Within r²SCAN, the FeCo₄Ga₃ (103) surface [P4/mmm] is found to have a γ_surf of 1.96 J m-2.